DFT results

According to r2SCAN and r2SCAN+rVV10, Hg$_3$Se$_2$Cl$_2$ [I2$_1$3] has an ion-clamped dielectric constant of 5.53, an ionic permittivity of 8.63, an optical refractive index of 2.35, a double refraction of 0.000, a normal-incidence reflectivity from ε$_∞$ of 0.163 and a high-frequency polarizability α$_∞$ of 26.7 Å³ per formula unit. According to HSE06, lucabindiite (KAs$_4$O$_6$Cl) has an ion-clamped dielectric constant of 3.43, an optical refractive index of 1.85, a double refraction of 0.287, a normal-incidence reflectivity from ε$_∞$ of 0.089 and a high-frequency polarizability α$_∞$ of 22.2 Å³ per formula unit. At the r2SCAN and r2SCAN+rVV10 level, BaCuScTe$_3$ [Cmcm] shows an ion-clamped dielectric constant of 9.62, an ionic permittivity of 9.67, an optical refractive index of 3.10, a double refraction of 0.361, a normal-incidence reflectivity from ε$_∞$ of 0.262 and a high-frequency polarizability α$_∞$ of 30.8 Å³ per formula unit. At the HSE06 level, β-AgI shows an ion-clamped dielectric constant of 4.38, an optical refractive index of 2.09, a double refraction of 0.015, a normal-incidence reflectivity from ε$_∞$ of 0.125 and a high-frequency polarizability α$_∞$ of 8.76 Å³ per formula unit. Experimentally, it has an electronic permittivity of 4.2 (β (wurtzite)), a refractive index of 2.21 (iodargyrite, at 589 nm) and a size of the birefringence of 0.01 (iodyrite, single crystal, at 589 nm). According to HSE06, Pd2CrO6 [P-1] has an ion-clamped dielectric constant of 7.64, an optical refractive index of 2.76, a double refraction of 1.380, a normal-incidence reflectivity from ε$_∞$ of 0.220 and a high-frequency polarizability α$_∞$ of 16.5 Å³ per formula unit. According to HSE06, Be$_2$TeSe [P-4m2] has an ion-clamped dielectric constant of 6.23, an optical refractive index of 2.50, a double refraction of 0.002, a normal-incidence reflectivity from ε$_∞$ of 0.183 and a high-frequency polarizability α$_∞$ of 12.1 Å³ per formula unit. According to r2SCAN, Zn$_2$Al$_2$S$_5$ [P2$_1$] has an ion-clamped dielectric constant of 4.84, an ionic permittivity of 2.76, an optical refractive index of 2.20, a double refraction of 0.021, a normal-incidence reflectivity from ε$_∞$ of 0.141 and a high-frequency polarizability α$_∞$ of 25.1 Å³ per formula unit. At the HSE06 level, half-Heusler ScNiBi [F-43m] shows an ion-clamped dielectric constant of 17.9, an optical refractive index of 4.23, a double refraction of 0.000, a normal-incidence reflectivity from ε$_∞$ of 0.382 and a high-frequency polarizability α$_∞$ of 12.1 Å³ per formula unit. According to HSE06, AgFeP$_2$O$_7$ [P2$_1$/c] has an ion-clamped dielectric constant of 3.30, an optical refractive index of 1.82, a double refraction of 0.024, a normal-incidence reflectivity from ε$_∞$ of 0.084 and a high-frequency polarizability α$_∞$ of 13.6 Å³ per formula unit. According to r2SCAN, CuPt-ordered Ga$_2$AsP has an ion-clamped dielectric constant of 10.3, an ionic permittivity of 2.02, an optical refractive index of 3.21, a double refraction of 0.003, a normal-incidence reflectivity from ε$_∞$ of 0.276 and a high-frequency polarizability α$_∞$ of 15.5 Å³ per formula unit. According to HSE06, scheelite LiYF$_4$ has an ion-clamped dielectric constant of 2.18, an optical refractive index of 1.48, a double refraction of 0.027, a normal-incidence reflectivity from ε$_∞$ of 0.037 and a high-frequency polarizability α$_∞$ of 4.80 Å³ per formula unit. In the lab, it shows a refractive index of 1.448 (at 1053 nm). According to HSE06, Ca$_3$MnN$_3$ [Cmcm] has an ion-clamped dielectric constant of 6.32, an optical refractive index of 2.51, a double refraction of 0.271, a normal-incidence reflectivity from ε$_∞$ of 0.186 and a high-frequency polarizability α$_∞$ of 16.2 Å³ per formula unit. According to r2SCAN, ZnSeO$_4$·H$_2$O [C2/c] has an ion-clamped dielectric constant of 2.94, an ionic permittivity of 4.63, an optical refractive index of 1.72, a double refraction of 0.100, a normal-incidence reflectivity from ε$_∞$ of 0.069 and a high-frequency polarizability α$_∞$ of 9.04 Å³ per formula unit. At the r2SCAN and r2SCAN+rVV10 level, BaLaAgTe$_3$ [P2$_1$/m] shows an ion-clamped dielectric constant of 7.10, an ionic permittivity of 6.47, an optical refractive index of 2.67, a double refraction of 0.181, a normal-incidence reflectivity from ε$_∞$ of 0.206 and a high-frequency polarizability α$_∞$ of 34.2 Å³ per formula unit. At the HSE06 level, CuC$_2$NH$_2$Br [P-1] shows an ion-clamped dielectric constant of 3.61, an optical refractive index of 1.90, a double refraction of 0.212, a normal-incidence reflectivity from ε$_∞$ of 0.096 and a high-frequency polarizability α$_∞$ of 10.3 Å³ per formula unit. At the r2SCAN and r2SCAN+rVV10 level, MgHg$_3$S$_4$ [P-43m] shows an ion-clamped dielectric constant of 7.18, an ionic permittivity of 9.52, an optical refractive index of 2.68, a double refraction of 0.000, a normal-incidence reflectivity from ε$_∞$ of 0.208 and a high-frequency polarizability α$_∞$ of 31.9 Å³ per formula unit.